## the reaction Ti(NH3)Br* → TiBr* + NH3* on N/Ti-terminated TiN(100)
rev-vdW-DF2 results
transition-state Ti–N bond length for the bond being broken: 2.70 Å
magnitude of the imaginary frequency at the transition state in the rigid-slab approximation: 93 cm^-1
net charge on the adsorbate at the saddle point (Bader partitioning): 0.22 e
ZPE correction to the forward barrier: -0.02 eV